First-principles data

At the rev-vdW-DF2 level, the surface reaction SiH4* → SiH3* + H* over Ir(111) in the presence of 1.9 adsorbed acac groups per nm² (1.61 nm² cell, acac: acetylacetonate) (remark: this method missed its lab check on clean surfaces' barriers; a bond is so stretched that an adsorbate may be little more than its pieces; the path may rise further; only an estimate, as no saddle converged) shows a reverse barrier referenced to the products adsorbed separately of 2.51 eV.

According to optB88-vdW//rev-vdW-DF2, the reaction RuCl2* → RuCl* + Cl* on Ru/Si-terminated CsCl-type RuSi(110) precovered with 14.4 Si per nm² (0.97 nm² cell) (remark: the same calculation in rev-vdW-DF2 missed its lab check on clean surfaces' barriers; an adsorbed state may be short-lived; the surface itself rearranges; the saddle has no imaginary mode on a rigid slab; a lower path, on which other bonds change too, may exist) has a reverse barrier referenced to the products adsorbed separately of 0.98 eV.

At the rev-vdW-DF2 level, the reaction HCOOH* → CHOH* + O* on Ru(0001) precovered with 5.9 CH3 per nm² (1.02 nm² cell) (remark: this method missed its lab check on clean surfaces' barriers; an adsorbed state may be short-lived) shows a reverse barrier referenced to the products adsorbed separately of 1.09 eV.

At the r²SCAN+rVV10//rev-vdW-DF2 level, the cleavage of adsorbed SiH4 to adsorbed SiH3 plus adsorbed H on Ni/Si-terminated NiSi(111) precovered to 1.9 dmap per nm² (1.54 nm² cell, dmap: 1-dimethylamino-2-propoxide) (remark: the same calculation in rev-vdW-DF2 missed its lab check on clean surfaces' barriers; the layer rearranges into a lower form than its reference; the layer has a lower arrangement that the search missed) shows a reverse barrier referenced to the products adsorbed separately of 1.72 eV.

According to rev-vdW-DF2, the reaction Si2H6* + F* → SiH3SiH2* + HF* on Si-terminated IrSi(011) (axes b < a < c) precovered with 5.1 F per nm² (1.57 nm² cell) (remark: this method missed its lab check on clean surfaces' barriers; a bond is so stretched that an adsorbate may be little more than its pieces; the barrier may be too high, as the path starts above the reactants' lowest state; the saddle has no imaginary mode on a rigid slab; DFT didn't follow the whole path) has a reverse barrier referenced to the products adsorbed separately of 2.21 eV.

At the RPBE//rev-vdW-DF2 level, the reaction Si3H8* → SiH3SiH2* + SiH3* on Si-terminated C54-TiSi2(111) precovered with 3.7 N(CH3)2 per nm² (1.36 nm² cell) (remark: the layer rearranges into a higher form than its reference, and a lower one may exist; a lower path, on which other bonds change too, may exist) shows a reverse barrier referenced to the products adsorbed separately of 1.08 eV.

According to RPBE//rev-vdW-DF2, the reaction CH3CH2I* → CH2CH2I* + H* on Mo(110) precovered with 10.7 F per nm² (1.12 nm² cell) (remark: the layer rearranges into a higher form than its reference, and a lower one may exist; an adsorbed state may be short-lived; the layer has a lower arrangement that the search missed; the barrier may be too high, as the path starts above the reactants' lowest state) has a reverse barrier referenced to the products adsorbed separately of 1.08 eV.

According to RPBE//rev-vdW-DF2, SiH2I2* dissociation to SiH2I* + I* on the Co/Si termination of CoSi(100), I-precovered at 5.1 nm⁻² (1.17 nm² cell) (remark: the layer rearranges into a higher form than its reference, and a lower one may exist; the search may have missed a lower arrangement of the layer; only an estimate, as no saddle converged) has a reverse barrier referenced to the products adsorbed separately of 0.37 eV.